{"compound": "FeCu", "space_group": "#123", "system": "(110)-oriented surface", "method": "r2SCAN", "WF [eV]": 4.40}
{"compound": "Ba6IrAu", "space_group": "#43", "method": "anisotropic Eliashberg theory in r2SCAN", "Tc within anisotropic Migdal-Eliashberg theory at the r2SCAN level [K]": 0.0}
{"compound": "BaNi4F12", "space_group": "#204", "method": "r2SCAN, for the best-conducting or the mean polarisation", "lowest plasmon energy ħω_p (highest-conductivity or averaged polarization) [eV]": 1.82}
{"compound": "Ag4PbP12", "space_group": "#14", "method": "r2SCAN", "net spin moment [μB per atom]": 0.00}
{"compound": "Mn7IrO16", "space_group": "#65", "method": "r2SCAN+U", "V/N [A^3/atom]": 9.5}
{"compound": "Zn3BeSe4", "space_group": "P-4m2", "method": "r2SCAN", "net spin moment [μB per atom]": 0.00}
{"compound": "Mg3TiVN5", "space_group": "P21", "system": "(102) surface", "method": "r2SCAN", "E_surf [J m⁻²]": 1.72}
{"compound": "RbNaNb2Se4", "space_group": "P21/m", "method": "r2SCAN+rVV10", "shear elastic modulus [GPa]": 35, "Young's modulus E [GPa]": 88}